Computed values

r2SCAN predicts that titanium phosphide (I41md) has a theoretical band gap of 0.00 eV.